{"compound": "(101) surface of α-cristobalite SiO2 with 4.9 Q³ silanols/nm²", "system": "gain peak (mostly the O-H stretch of OH bonded to Hf) in the infrared difference spectrum (after less before, reacting groups only, field normal to the surface, 20 cm-1 line width) of the step Hf-O-H* + InMe3 → Hf-O-InMe2* + CH4 (earlier: HfCl4 binds at O-H and loses Cl as HCl, then H2O replaces the grafted group's Cl with OH, releasing HCl (three times)), computational cell 1.6 nm² in area", "method": "r²SCAN+rVV10", "remark": "such values missed their lab check in r2SCAN+rVV10; the product may have lower forms", "harmonic wavenumber [cm-1]": 3855}
{"compound": "H_i in amorphous Ga2O3", "system": "sample #6 (180 atoms), Fermi level at the CBM, relative to ½H2", "method": "HISS", "remark": "a learned potential made the glass; not checked against measurements; includes a lasting rearrangement of the glass", "formation energy at the most stable site (charge -1, as a hydroxyl beside two trapped electrons) [eV]": -0.57}
{"compound": "reaction MoH2Cp2* + H* → MoHCp2* + H2* on Mo/Si-terminated tetragonal MoSi2(110)", "method": "harmonic transition-state theory on r²SCAN+rVV10//rev-vdW-DF2", "remark": "the same calculation in rev-vdW-DF2 missed its lab check on barriers", "log10 of the forward rate constant in s⁻¹ (200 °C, per site at unit coverages)": 8.5, "log10 of the forward rate constant in s⁻¹ (300 °C, per site at unit coverages)": 9.2, "log10 of the forward rate constant in s⁻¹ (400 °C, per site at unit coverages)": 9.6, "log10 of the backward rate constant in s⁻¹ (300 °C, per site at unit coverages)": 10.8}
{"compound": "rearranged form of bare monoclinic HfO2(001), then modified (added HCl: 0.9 per nm²)", "system": "recoil ejection of HfCl from the surface, HfCl (bridging ligands included) given a 18.75 eV kick normal to and out of the surface, 5 Hf-O and 1 Cl-Hf bonds to the surface, Hf lying 1.97 Å below the top atom, 1.06 nm² lateral cell, 0 K, one MD run", "method": "r²SCAN molecular dynamics", "gain in potential energy (at 112.3 fs) [eV]": 10.26, "gain in potential energy (at 137.8 fs) [eV]": 11.31, "gain in potential energy (at 166.3 fs) [eV]": 11.96, "gain in potential energy (at 200.8 fs) [eV]": 12.75, "gain in potential energy (at 239.8 fs) [eV]": 13.64}
{"compound": "sapphire (aluminum(III) oxide)", "system": "O vacancy defect next to substitutional C on the O site, spin state with total moment 1 μB for defect charge +1 and 0 μB for defect charge 0, metastable form of the defect at charge +1", "method": "HSE06 hybrid DFT", "remark": "such values missed their lab check", "emission width at 0 K (electron capture at charge +1) [eV]": 0.70, "emission width at 0 K (hole capture at charge 0) [eV]": 0.72}
{"compound": "a-In–Ga–Zn–O with cation ratio In:Ga:Zn = 1:4:1", "system": "O atom (neighbours Ga at 1.92 Å (which has 5 O), Ga at 1.95 Å (3 O), Zn at 2.04 Å (4 O), Ga at 2.14 Å (6 O); 2.47 Å from the defect) at an O vacancy holding two H (charge 0; as two H on metals; the missing O was bonded to 1 In, 1 Ga and 1 Zn; nearest metals Ga at 1.7 Å, Zn at 2.1 Å, In at 2.3 Å, Ga at 3.3 Å and Ga at 3.7 Å)", "method": "LAK on r²SCAN geometries", "remark": "such values missed their lab check; a learned potential made the glass", "quadrupole coupling C_Q of ¹⁷O [MHz]": -2.23, "field-gradient asymmetry η": 0.69}
{"compound": "a-SiO2 with OH:Si = 1:6 (Si36O75H6 cell)", "system": "reaction Si-OH + HBr → Si-Br + H2O of one molecule with one Si-OH bond, lowest among the bonds of this kind examined", "method": "r²SCAN+rVV10", "remark": "this method missed its lab check on reaction energies; the glass is a bond-switching model", "reaction energy (from the free gas and the empty glass, with the by-product removed to the gas, negative if favourable) [eV]": 0.18}
{"compound": "Ir(100) with adsorbed CHCHCH", "method": "rev-vdW-DF2", "net Bader charge on the adsorbate [e]": -0.35, "work function change on adsorption (one adsorbate per 1.19 nm²) [eV]": -0.54, "highest harmonic wavenumber of the adsorbate [cm-1]": 3030}
{"compound": "NbSi2 (niobium disilicide)", "space_group": "P6222", "system": "Pd(i) migration", "method": "r2SCAN meta-GGA", "magnetic moment of Pd (at the transition state) [μB]": 0, "relaxation volume (at the transition state) [Å³]": 20.9, "shortest Pd-Si distance (at the transition state) [Å]": 2.20, "shortest Pd-Nb distance (at the transition state) [Å]": 2.60}
{"compound": "MoO2Br2 adsorbed on Mo(321) with a precoverage of 12.6 NH nm⁻²", "system": "slab area 1.11 × 10⁻¹⁴ cm² per cell", "method": "RPBE//rev-vdW-DF2", "remark": "the same calculation in rev-vdW-DF2 missed its lab check on clean surfaces; it may split as it lands; a ligand has nearly left the adsorbed molecule; an adsorbed state may be short-lived", "change in adsorption energy from the clean surface (positive if weaker) [eV]": 2.51}
{"compound": "Si (elemental silicon)", "system": "substitutional Te atom next to a substitutional Bi atom, charge +1, atom: Bi with 3 Si at 2.63 Å and 1 Te at 3.23 Å, part of the defect", "method": "PBEsol ΔSCF on r²SCAN geometries", "remark": "such values missed their lab check, which had only other elements; one k-point can split like atoms by about 0.3 eV; the frozen core may make Bi's shifts too large", "core-level Bi 4f binding-energy shift (relative to Bi on Si's site at charge +1) [eV]": -0.65}
{"compound": "β-Si3N4(10-10) covered with NH2 (4.5 nm⁻²) and NH (4.5 nm⁻²)", "system": "band of the antisymmetric C-H stretch of CH3 bonded to N (the highest in wavenumber of 3 such; 5 modes per cell) at the reacting site after the step N-H* + Hf(NMe2)4 → N-Hf(NMe2)3* + HNMe2, computational cell 1.3 nm² in area", "method": "DFT (PBEsol)", "remark": "such values missed their lab check in r2SCAN+rVV10; the product may have lower forms", "harmonic wavenumber (intensity-weighted mean) [cm-1]": 2981}
{"compound": "reaction cod* → cyclo[CCH2CH2CHCHCH2CH2CH]* + H* on Rh(100)", "system": "cod: 1,5-cyclooctadiene", "method": "RPBE//rev-vdW-DF2", "activation barrier from the adsorbed reactant [eV]": 0.58, "energy of the transition state relative to the gas-phase reactant [eV]": 0.28}
{"compound": "amorphous InGaZnO4", "system": "Zn atom (bonded to 5 O; 2.42 Å from the defect) at an O vacancy (charge +2; the missing O was bonded to 1 In, 1 Ga and 2 Zn; nearest metals Zn at 2.2 Å, Zn at 2.4 Å, Ga at 2.5 Å, In at 2.6 Å and Ga at 3.5 Å)", "method": "r2SCAN meta-GGA", "remark": "such values missed their lab check; a learned potential made the glass; the sign means little, as η is near 1", "quadrupole coupling C_Q of ⁶⁷Zn [MHz]": 11.8, "field-gradient asymmetry η": 0.92}
{"compound": "Cu(111) (clean surface)", "system": "Al atom (in C2H6Al; bonded to 2 C, and to 3 Cu of the surface) of the adsorbed product of the step AlMe3 → AlMe2* + Me*, surface coverage 1.14 nm⁻²", "method": "PBEsol ΔSCF on r²SCAN+rVV10 geometries", "remark": "its lab check passed, but had no case like this; its calibration, in a metal, may not carry over; the product may have lower forms", "core-level Al 2p3/2 binding energy (from the Fermi level, calibrated to one measured line) [eV]": 72.41}
{"compound": "the aqueous conversion of [Sr(SO4)(OH)(H2O)5]⁻ (capped trigonal prismatic, singlet, ligand bound by 1 sulfuryl O) to [Sr(SO4)(OH)(H2O)3]⁻ (trigonal prismatic, singlet, ligand bound by 2 sulfuryl O)", "system": "balanced by liquid water; ligand, in any protonation state: sulfate", "method": "PBE0-D3(BJ)/SMD//B3LYP-D4 with no outer waters", "remark": "not checked against measurements", "standard Gibbs energy change at 25 °C [kJ/mol]": 6.6}